We ran LAK on r²SCAN geometries on an O atom (bonded to 3 In and 1 Ga; 3.76 Å from the defect) at an O vacancy (charge 0; the missing O was bonded to 2 In and 1 Ga; nearest metals Ga at 1.5 Å, In at 1.8 Å, In at 2.4 Å, Zn at 3.2 Å and Zn at 3.2 Å) in a-InGaZnO4 cooled at a rate of 3 × 10¹² K/s (remark: such values missed their lab check; a learned potential made the glass) and found that its quadrupole coupling C_Q of ¹⁷O is -2.40 MHz.